Computed values

Task: estimate the r2SCAN on r2SCAN+rVV10 geometries result for a C atom (in C5H5Mg; bonded to H, 2 C and Mg; one of 5 alike) of the adsorbed product of the step MgCp2 → Mg(C5H5)* + C5H5* on bare Si(100), with buckled dimers (p(2×2)) (coverage 0.85 per nm²) (remark: the product may have lower forms).
Answer: Bader effective charge of carbon in the ground state -0.13 e, QTAIM charge of C in the presence of the core hole, including the hole's charge -1.28 e, increase in the adsorbate's Bader electron population with the core hole (an overestimate of the charge transfer) 0.18 and range (max − min) of C 1s shifts over like atoms in the initial-state approximation 0.08 eV

Q: What does r2SCAN ΔSCF on r2SCAN+rVV10 geometries give for a Cl atom (in CH3AlCl; bonded to Al, and to Ga of the surface) of reacted AlMe2Cl (split into CH3AlCl (on Ga and O) and CH3 (on Ga)) on pristine (010) facet of β-phase Ga₂O₃ (adsorbed at a surface density of 0.73 × 10¹⁴ per cm²) (remark: its lab check passed, but had no case like this; the surface is metastable, as it has a lower form; other products may be lower)?
A: The binding energy Eb of the chlorine 2p3/2 level with respect to the vacuum level of the surface without adsorbates (calibrated to one measured line) is 205.88 eV.